Computed values

* HBr(ads) → Br(ads) + H(ads) on Al3Ti(110) (Al termination) with 8.6 Br nm⁻² preadsorbed, slab area 1.4 × 10⁻¹⁴ cm² per cell: harmonic transition-state theory on r²SCAN+rVV10//rev-vdW-DF2 (remark: the same calculation in rev-vdW-DF2 missed its lab check on clean surfaces' barriers; the layer has a lower arrangement that the search missed; the surface itself rearranges; counts from the reactant's rearranged layer; may include a further rebuilding of the surface) decadic logarithm of the reactive sticking coefficient at 300 °C in the absence of blocking by the layer -8.9
* HfSiO4 [I41/amd], La on Hf's site, charge 0, spin 1/2, about C1 symmetry, nucleus: Si with 4 O at 1.59 to 1.65 Å, 1.65 Å from the atom with the most spin: DFT-HSE06 (remark: the defect's images may have set the spin's place; the isotropic part lacks core polarization) ²⁹Si principal hyperfine coupling constant (smallest in magnitude) 23.2 MHz, middle principal silicon-29 HFC value by magnitude 25.6 MHz, largest-magnitude principal component of A(²⁹Si) 26.4 MHz
* α-cristobalite SiO2(101) with OSiMe3 and OH coverages of 2.4 and 2.4 nm⁻², C atom (in C5H5F3O2; bonded to 2 C and O) of reacted trifluoroacetylacetone (enol) (turned into C6H8F3O2 (with CH3 from the slab, on Si)), 0.61 nm⁻² coverage: r²SCAN ΔSCF on r²SCAN+rVV10 geometries (remark: its lab check passed, but had no case like this; one of several forms of this termination; other products may be lower) BE(C 1s) relative to E_vac of the surface prior to adsorption (single-line experimental calibration) 291.35 eV
* amorphous In-Ga-O with In:Ga = 1:1, Ga atom (with a share of the trapped electrons; neighbours O at 1.93, 1.96 and 2.00 Å; nearest metal In at 2.80 Å; 1.57 Å from the defect) at an O vacancy (charge 0; the missing O was bonded to 3 In and 1 Ga; nearest metals Ga at 1.6 Å, In at 2.1 Å, In at 2.6 Å, In at 2.6 Å and Ga at 3.6 Å): DFT-r2SCAN (remark: a learned potential made the glass) change in atomic-sphere s occupancy Δns (same atom, with the defect minus without) 0.15
* clean (111)-oriented Cu2O surface, Si atom (bonded to 3 C and Cl) of intact adsorbed SiMe3Cl, 0.81 nm⁻² coverage: r²SCAN+rVV10 (remark: another termination may be more stable; the surface is metastable, as it has a lower form; includes a rearrangement of the slab; at best metastable, as a reacted form is lower) shortest Si–C bond length 1.85 Å, distance from Si to its farthest bonded C neighbor 1.86 Å, bond distance R(Si–Cl) 2.16 Å, perpendicular height above the outermost heavy atom of the adsorbate-free substrate 3.0 Å
* wurtzite GaN [#186], Fe dopant on a Ga site adjacent to a Li dopant on a Ga site, charge -2, spin 5/2, about Cs symmetry, nucleus: N with 1 Fe at 1.88 Å, 2 Ga at 1.88 Å and 1 Li at 2.08 Å, 1.88 Å from the atom with the most spin: r²SCAN on HSE06 geometries ¹⁴N NQCC -1.37 MHz, ∫(ρ↑ − ρ↓) dV over the atom's Voronoi cell 0.283 electrons
* amorphous 3:2:1 indium-gallium-zinc oxide, O atom (bonded to 1 In and 2 Ga; 3.54 Å from the defect) at interstitial H (charge -1; as a hydroxyl; nearest metals Ga at 2.3 Å, Zn at 2.6 Å, In at 2.7 Å, Ga at 2.7 Å and Ga at 3.0 Å): DFT-r2SCAN (remark: such values missed their lab check; a learned potential made the glass; it may ionize in a larger cell; metals trap two of the electrons, and in HSE06 such forms are almost never as stable as charge +1) ¹⁷O C_Q 5.36 MHz, electric-field-gradient (EFG) asymmetry η 0.79
* fcc Cu bicrystal with substitutional Cl at its Σ5 (310)[001] symmetric tilt boundary, coverage of 1 Cl per 0.20 nm² of grain boundary, strained in tension perpendicular to the boundary at 0 K without Poisson contraction, 40-site bicrystal supercell with a smallest lateral dimension of 3.6 Å and boundaries separated by 12 Å: DFT-r2SCAN (remark: not checked against measurements; the boundary with Cl rearranged before its highest stress) change in ideal tensile strength (ITS) with respect to the undoped grain boundary -50.0 %
* the aqueous cleavage of the Si-H bond of SiH2(CH3)-H (a cluster model of hydrogen-rich SiC or SiCO) by F⁻, 3 further explicit waters, etchant at 1 mol/L, associative path: LC-ωPBE-D3(BJ)/SMD//B3LYP-D4 (remark: this method missed its lab check) Gibbs free energy of association of the separated reactants into the reactant complex at 25 °C 31.6 kJ mol⁻¹, activation free energy from the separated reactants to the first transition state (Si–F bond formation) at 25 °C 81.3 kJ mol⁻¹, ΔG of the adduct intermediate with respect to the separate reactants at 25 °C 73.8 kJ mol⁻¹, ΔG(separated reactants → TS2) for Si–H bond cleavage with transfer of H at 25 °C 113.7 kJ mol⁻¹, product-complex free energy at 25 °C, referenced to the free reactants -6.9 kJ mol⁻¹
* single interstitial Rh atom in a-CaMgSi2O6, net charge +1, mean of per-cell minimum-energy sites: DFT-r2SCAN (remark: a learned potential made the glass) Bader charge on the Rh atom 0.54 e, net magnetic moment (spin) 1 Bohr magnetons
* Ga2O3 with an amorphous structure, O atom (bonded to 3 Ga; 3.25 Å from the defect) at an O vacancy with one H 2.3 Å away (charge -1; as H on metal; the missing O was bonded to 3 Ga; the metals nearest to the vacant site are Ga at 1.0 Å, Ga at 1.7 Å, Ga at 3.0 Å, Ga at 3.5 Å and Ga at 3.6 Å): LAK on r²SCAN geometries (remark: such values missed their lab check; a learned potential made the glass; metals trap two of the electrons; includes a lasting rearrangement of the glass) ¹⁷O C_Q 4.81 MHz
* N_O defect in a-In-Zn-O (In/Zn = 1/2), O site, original bond lengths Zn–O 2.00 Å, In–O 2.08 Å, Zn–O 2.09 Å, In–O 2.09 Å: DFT-r2SCAN (remark: a learned potential made the glass; not checked against measurements, and a related check on crystals missed; a single hole may be bound too weakly; one site in one model; may include the glass's own relaxation; includes a lasting rearrangement of the glass) donor ionization energy (+/0) -0.25 eV, (+/0) level relative to the valence band maximum 1.24 eV